HSEsol run on Cu2YGaSe4 (I-42m) finished: theoretical minimum direct band gap = 2.196 eV
r²SCAN+D3(BJ) run on TaNbSb2O10 (Amm2) finished: conduction-band effective mass = 1.12 m_0
HSE06 run on MgAuF4 (P2_1/c) (remark: without LO-TO splitting) finished: maximum zone-center phonon frequency (no LO-TO splitting) = 489 cm^-1
PBEsol run on ScPbO2Cl (I4mm) finished: hole effective mass m_h* harmonically averaged over directions = 1.325 m_0
r²SCAN run on Sc2Ga3AlN6 (Cmmm) finished: average volume per atom = 10.0 Å³ per atom
PBEsol run on ordered BaLaTe1.5S0.5 (Cm) finished: formation energy = -1.78 eV/atom
PET-OMAD-S+D3(BJ) (machine-learned potential) run on SnCl3 (C2/m) finished: lowest zone-centre optic mode frequency (negative when imaginary) = 30.93 cm^-1
MS2 run on ordered AlAs0.5Sb0.5 (P-4m2), -1.5% uniaxial strain along [110] finished: average volume per atom = 25.9 Å³ per atom